With r2SCAN+rVV10, we obtain for Mg at the Ge position in triclinic ordered GeSe₀.₂₅S₀.₇₅ in P1̄, #2 (alloy with ordered site occupancy, 2i crystallographic site with 3 adjacent sulfur atoms, 2.44 Å away on average) a Q_Bader(Mg), q = 0 of 1.67 e.
With r²SCAN, we obtain for Mg at the Ti position in rhombohedral barium titanium oxide in R3m, #160 a Q_Bader(Mg), q = 0 of 1.76 e and a Q_Bader(Mg), q = -2 of 1.76 e.
Calculations on interstitial Mg in GaAlSb2 in P-4m2 (an ordered alloy) with r2SCAN+rVV10 (remark: the guest may have taken a host atom's site) yield a Q_Bader(Mg), q = 0 of 1.54 e.
With r2SCAN+rVV10, we obtain for a top Mg atom (originally bonded to 5 F) carrying 2 CF3COO (the surface has 2 F fewer) on MgF2(110) (1.58 nm² cell) (remark: a state may be metastable) a Bader charge of the Mg atom of 1.80 e, a sum of the Bader charges of the ligands of -1.78 e, an outward relaxation of the Mg atom of 0.70 Å, a minimum Mg-surface bond length of 2.06 Å and a no. of Mg-surface bonds left of 5.